First-principles data

Task: estimate the r2SCAN result for a free-standing 1.21 nm thick (110) film of Rh (Fm-3m) (9 layers of atoms, upper face decorated with ordered nitrogen adatoms at an areal density of 9.8 nm⁻²) (remark: this method missed its lab check on elements' work functions; magnetic here, unlike the bulk, perhaps spuriously).
Answer: mean work function φ (upper and lower surfaces) 4.84 eV

Q: What does r2SCAN give for a free-standing 0.4 nm thick (11-20) film of Al<sub>3</sub>Ni<sub>2</sub> (P-3m1) (2-layer slab) (remark: this method missed its lab check on elements' work functions)?
A: The work function is 4.70 eV.

Task: estimate the rev-vdW-DF2//r2SCAN+rVV10 result for ZrN(100), bare before modification, with each of 2.4 N per nm² replaced by 2 O (A = 0.84 nm² per surface cell) (remark: a rebuilt layer, which a real surface needn't reach).
Answer: work function Φ 3.56 eV and Δφ vs. the unmodified surface 0.84 eV

Task: estimate the rev-vdW-DF2 result for atomic hydrogen on η2-CuAl(001) with Al/Cu termination, b < c < a axis convention (lateral cell area: 1.23 nm²).
Answer: eΦ at an adsorbate coverage of 8.1 per nm² 5.19 eV and Bader net charge per adsorbed species (mean) at 8.1/nm² -0.60 e

Task: estimate the rev-vdW-DF2 result for I adatoms on Al-terminated D023-ZrAl<sub>3</sub>(110) (lateral cell area: 1.47 nm²).
Answer: eΦ at an adsorbate coverage of 0.7 per nm² 4.31 eV, Bader net charge per adsorbed species (mean) at 0.7/nm² -0.73 e, eΦ at an adsorbate coverage of 2.0 per nm² 4.49 eV, Bader net charge per adsorbed species (mean) at 2.0/nm² -0.72 e, eΦ at an adsorbate coverage of 2.7 per nm² 4.42 eV and Bader net charge per adsorbed species (mean) at 2.7/nm² -0.71 e

Task: estimate the rev-vdW-DF2 result for an adlayer of Me-amd on Al/Cu-terminated θ-CuAl2(101) (1.88 nm² cell, Me-amd: N,N'-dimethylacetamidinate).
Answer: eΦ at an adsorbate coverage of 2.7 per nm² 2.24 eV, Bader net charge per adsorbed species (mean) at 2.7/nm² -0.99 e, eΦ at an adsorbate coverage of 3.2 per nm² 2.04 eV and Bader net charge per adsorbed species (mean) at 3.2/nm² -1.00 e

Task: estimate the r2SCAN result for a free-standing 2.98 nm thick (001) film of TiSi<sub>2</sub> (Fddd) (slab of 14 atomic planes plus an ordered array of 5.1 hydrogen adatoms per nm² on the upper face, indexed with a shortest and c longest) (remark: this method missed its lab check on elements' work functions).
Answer: mean work function φ (upper and lower surfaces) 3.76 eV

Q: What does r2SCAN+rVV10 give for initially clean Mo(211) after adsorption of 8.3 N atoms per nm² (A = 0.97 nm² per surface cell) (remark: a rebuilt layer, which a real surface needn't reach; r2SCAN+rVV10's magnetism here may be an artefact; this method missed its lab check on level shifts)?
A: The work function Φ is 4.55 eV and the Δφ vs. the unmodified surface is 0.35 eV.

Q: What does PBEsol on rescaled r2SCAN geometries give for a free-standing 1.09 nm diameter [100] nanowire of Pt<sub>2</sub>Si (I4/mmm) (24-atom Pt<sub>16</sub>Si<sub>8</sub> repeat unit) (remark: this method missed its lab check on elements' work functions)?
A: The work function is 5.16 eV.

Q: What does r2SCAN give for a free-standing 1.79 nm thick (100) film of TaC (Fm-3m) (8 atomic layers) (remark: this method missed its lab check on elements' work functions)?
A: The work function is 3.57 eV.

Q: What does RPBE on rescaled r2SCAN geometries give for a free-standing 0.42 nm diameter [111] nanowire of TaN (Fm-3m) (10-atom Ta<sub>5</sub>N<sub>5</sub> repeat unit) (remark: this method missed its lab check on elements' work functions; counted from a Fermi level inside its gap)?
A: The work function is 3.63 eV.

Q: What does rev-vdW-DF2//r2SCAN+rVV10 give for S/TiN(100) with 8.4 S atoms nm⁻² adsorbed on the originally clean surface (A = 0.71 nm² per surface cell) (remark: a rebuilt layer, which a real surface needn't reach; the slab may be too thin)?
A: The work function Φ is 5.64 eV and the Δφ vs. the unmodified surface is 2.45 eV.

Q: What does PBEsol on rescaled r2SCAN geometries give for a free-standing 1.14 nm diameter [110] nanowire of Al<sub>2</sub>Pt (Fm-3m) (25-atom Al<sub>16</sub>Pt<sub>9</sub> repeat unit) (remark: this method missed its lab check on elements' work functions)?
A: The work function is 4.32 eV.

Task: estimate the rev-vdW-DF2//r2SCAN+rVV10 result for initially clean Ir(100) after adsorption of 6.8 Br atoms per nm² (A = 1.18 nm² per surface cell) (remark: r2SCAN+rVV10 missed its lab check on level shifts).
Answer: work function Φ 5.08 eV and Δφ vs. the unmodified surface -0.72 eV

Task: estimate the RPBE on rescaled r2SCAN geometries result for a free-standing 0.96 nm diameter [100] nanowire of Al<sub>2</sub>Au (Fm-3m) (24-atom Al<sub>16</sub>Au<sub>8</sub> repeat unit) (remark: this method missed its lab check on elements' work functions).
Answer: work function 4.32 eV

Task: estimate the PBEsol on rescaled r2SCAN geometries result for a free-standing 0.82 nm diameter [10-10] nanowire of Ta<sub>2</sub>N (P-3m1) (21-atom Ta<sub>14</sub>N<sub>7</sub> repeat unit) (remark: this method missed its lab check on elements' work functions).
Answer: work function 3.89 eV

Task: estimate the rev-vdW-DF2//r2SCAN+rVV10 result for initially clean Pd(111) after adsorption of 7.6 Br atoms per nm² (A = 0.79 nm² per surface cell) (remark: a rebuilt layer, which a real surface needn't reach; its electronic state is in doubt; r2SCAN+rVV10 missed its lab check on level shifts; r2SCAN+rVV10's magnetism here may be an artefact).
Answer: work function Φ 5.50 eV and Δφ vs. the unmodified surface 0.00 eV